Simulation summary

α-quartz SiO2, Ir_i, net spin 1 μB at charge +2 and 2 μB at charge +1, in a metastable form at charge +1 | HISS (remark: a lower electronic state was found; such barriers missed their lab check, and real ones can be far lower) | Marcus capture barrier (electron capture at charge +2): 1.94 eV | classical capture barrier from the configuration-coordinate curves (hole capture at charge +1): 1.07 eV | Marcus capture barrier (hole capture at charge +1): 0.30 eV
Al,F-codoped polar orthorhombic HfO2 (Pca2₁) with Al on 6.25% of cation sites and F on 3.12% of anion sites, stress-free, one quasi-random Hf30Al2O62F2 cell, lowest unconstrained path found for polarization reversal in 32 formula units | r²SCAN+rVV10 | volume per cation site (at the transition state): 33.08 Å³ | calculated band gap (at the transition state): 5.0 eV
(Ca, Zr)-codoped AlN in the rocksalt structure (12.5% and 12.5% of cation sites, respectively), stress-free, one quasi-random Al36Ca6Zr6N48 cell | HSE06 on r²SCAN+rVV10 geometries (remark: not checked against measurements) | highest filled level relative to the wurtzite phase's (aligned at the anions): -0.08 eV | lowest empty level relative to the wurtzite phase's (aligned at the anions): -0.11 eV
isolated chromium adatom on an unsupported 2H-MoS2 monolayer | rev-vdW-DF2 (remark: such values missed their lab check) | transition level above valence band (+1/0): 1.10 eV | transition level below conduction band (+1/0): 0.62 eV | transition level relative to the vacuum level (+1/0): -5.06 eV